Task: estimate the GGA-PBE result for a Sb-on-Re substitution (SbRe) in MoReS$_{2}$Te$_{2}$ [Imm2] (site fraction 1/4).
Answer: energy of substitution 1.85 eV

Q: What does GGA-PBE give for a Si-on-Sn substitution (SiSn) in rutile SnO$_{2}$ [P4$_{2}$/mnm] (site fraction 1/8) (remark: doubtful)?
A: The energy of substitution is -1.87 eV.

Q: What does WC give for an In-on-Ga substitution (InGa) in GaAlO$_{3}$ [R3c] (site fraction 1/8) (remark: doubtful: it includes the strain energy of another functional's geometry)?
A: The energy of substitution is 1.32 eV.

Q: What does r²SCAN give for Ni substituting for Ti in Sr2ZrTiO6 [I4/m] (1 in 4) (remark: doubtful: it includes the strain energy of another functional's geometry)?
A: The energy of substitution is 8.22 eV.

Task: estimate the r²SCAN result for an In-on-Al substitution (InAl) (11-fold site) in Pt$_{2}$Al$_{3}$ [P$\bar{3}$m1] (site fraction 1/18).
Answer: energy of substitution 1.13 eV

Task: estimate the rSCAN result for a Tl-on-Sn substitution (TlSn) (next to 4 Ge) in SnGeSi [P3m1] (site fraction 1/8) (remark: doubtful: it includes the strain energy of another functional's geometry).
Answer: energy of substitution 0.84 eV

Q: What does r²SCAN give for a B-on-Si substitution (BSi) (site 3 of 5) in SnSi$_{5}$Ge$_{6}$ [P3m1] (site fraction 1/15) (remark: doubtful: it includes the strain energy of another functional's geometry)?
A: The energy of substitution is 0.71 eV.

Task: estimate the GGA-PBE result for a Sb-on-Ge substitution (SbGe) (next to 1 Ge and 3 Si) in Ge$_{3}$Si$_{3}$C$_{2}$ [P3m1] (site fraction 1/12).
Answer: energy of substitution 1.21 eV

Task: estimate the GGA-PBE result for Bi substituting for Ge (next to 1 C) in Ge3Si2C [Cm] (1 in 18) (remark: doubtful: it includes the strain energy of another functional's geometry).
Answer: energy of substitution 1.77 eV

Task: estimate the WC result for Ga substituting for Si in CaSnSiO5 [C2/c] (1 in 4) (remark: doubtful: it includes the strain energy of another functional's geometry).
Answer: energy of substitution 5.20 eV

Task: estimate the rev-vdW-DF2 result for a Pb-on-Sb substitution (PbSb) in Ge$_{2}$SbGaTe$_{5}$ [P3m1] (site fraction 1/4).
Answer: energy of substitution -0.26 eV

Task: estimate the GGA-PBE result for an Al-on-Ga substitution (AlGa) in ScGaN$_{2}$ [R$\bar{3}$m] (in-plane biaxial strain of +1%, (0001) orientation (pseudocubic {111}), 1-in-7 substitution).
Answer: energy of substitution -2.13 eV